formula; space group; lab value; functional; calculated bandgap [eV]
hexagonal MoWC2; P63/mmc, #194; MoWC2 (hexagonal, P-6m2): band gap 0 eV (a metal, no gap); HSE06 hybrid DFT; 0.00